Simulation summary

| Compound | Symmetry | Case | Method | Remark | Result |
|---|---|---|---|---|---|
| reaction PbOCl2(g) + e⁻ → PbCl2⁻(g) + O(g) | - | - | PBE0-D3(BJ)//ωB97X-D3(BJ) | not checked against measurements | thermochemical threshold Eth(0 K) -0.93 eV |
| amorphous WO3 surface bearing 4.1 OH groups per square nanometer, a model of the native oxide on W metal | - | reaction O-H* + Hf(NEtMe)4 → O-Hf(NEtMe)3* + HNEtMe (Hf(NEtMe)4 = tetrakis(ethylmethylamido)hafnium), at a gas pressure of 10 Pa, in a 1.46 nm² simulation cell | transition-state theory on optB88-vdW//r2SCAN+rVV10 | r2SCAN+rVV10 missed its lab check on sticking probabilities; an upper limit; no saddle was found; one patch of a glass that a learned potential made | log10 of the reaction probability at 250 °C 0.0 |
| gaseous CH2=CHCN | - | name: acrylonitrile | CCSD(T)//ωB97X-D3(BJ) | more diffuse functions might bind the anion more; the ion is at best metastable; a dipole-bound anion wouldn't show in this basis | AEA -0.15 eV |
| dissociation of adsorbed CNH2 into CNH* and H* on Si-terminated t-WSi2(112) (tetragonal) | - | - | harmonic transition-state theory on RPBE//rev-vdW-DF2 | the surface itself rearranges | log10 of the rate constant of the forward reaction in s⁻¹ at 200 °C 4.0; log10 of the rate constant of the forward reaction in s⁻¹ at 300 °C 5.5; log10 of the rate constant of the forward reaction in s⁻¹ at 400 °C 6.7; log10 kb (s⁻¹ per site, unit coverages) at 300 °C 4.6 |
| AlH3(N(CH3)3) adsorbed on Al-terminated RuAl(100) precovered with 14.9 Al per nm² | - | 1.07 nm² cell | r2SCAN+rVV10//rev-vdW-DF2 | the same calculation in rev-vdW-DF2 missed its lab check on clean surfaces; a bond is so stretched that an adsorbate may be little more than its pieces; an adsorbed state may be short-lived; the layer is metastable | adsorption energy E_ads (negative = bound) -1.25 eV; adsorption energy relative to that on the clean surface (positive = destabilized) 1.08 eV |
| gas-phase dissociative ionization e⁻ + SeCl(OEt) → Se(OEt)⁺ + Cl + 2 e⁻ | - | - | PBE0-D3(BJ)//ωB97X-D3(BJ) | not checked against measurements | thermochemical threshold Eth(0 K) 11.18 eV |
| amorphous SiO2 surface with 1.4 free OH/nm² | - | etch step (*O)3SiF + HF(g) + HF(g) → (*O)2SiF2 + *OH + HF(g) (HF breaking the Si-O back bond, with a second HF as the proton's relay), at the Si atom initially bonded to one F (1.58 Å) and three O (1.62, 1.64, 1.66 Å), 1.66 Å bond cleaved, 1.45 nm² surface cell | r2SCAN+rVV10 | not checked against measurements; a lower adsorbed state, with the proton already passed, may exist; one patch of a glass that a learned potential made; one site of one small amorphous model; the surface is metastable, as it has a lower form | energy change on co-adsorbing the two unreacted molecules (negative means bound) -1.34 eV |
| 4H-CSi | P6_3mc, #186 | defect pair of C-site P and the C vacancy, 4H polytype, charge -1, on the C site with 4 Si at 1.88 to 1.90 Å, atom: Si with 2 C at 2.23 to 2.29 Å, 1 P at 2.28 Å and 3 Si at 2.30 to 2.46 Å, 2.3 Å from the defect | PBEsol ΔSCF on r2SCAN geometries | such values missed their lab check; the frozen core may make Si's shifts 10 to 20% too large | Si 2p core-level shift relative to the same site in the perfect crystal -1.20 eV; Si 2p core-level shift with respect to the site-averaged pristine bulk value -1.22 eV |
| F⁺ fragment ion production via e⁻ + RuF(CO) → Ru(CO) + F⁺ + 2e⁻ in the gas phase | - | - | r2SCAN-D4//ωB97X-D3(BJ) | not checked against measurements | thermochemical threshold Eth(0 K) 21.94 eV |
| Pt(110) surface carrying 18.4 adsorbed chlorine atoms per nm², with no termination before adsorption | - | reaction 1/2 Cl2(g) → Cl(surface), 0.87 nm² surface cell | rev-vdW-DF2//r2SCAN+rVV10 | r2SCAN+rVV10 missed its lab check; a rebuilt layer, which a real surface needn't reach; its electronic state is in doubt; r2SCAN+rVV10's magnetism here may be an artefact | integral reaction energy at this coverage, averaged from zero coverage -1.09 eV; average reaction energy from 13.8 per nm² to this coverage -0.62 eV |
| AlMo3 | Pm-3n, #223 | Mo-site Ni | RPBE + defect scattering theory | not checked against measurements | residual resistivity per atomic percent in the dilute limit 55.9 μΩ cm per at.% |
| gas-phase dissociative ionization e⁻ + Cu(CNMe) → Cu + CNMe⁺ + 2 e⁻ | - | CNMe: methyl isocyanide | r2SCAN-D4//ωB97X-D3(BJ) | not checked against measurements | thermochemical threshold Eth(0 K) 12.20 eV |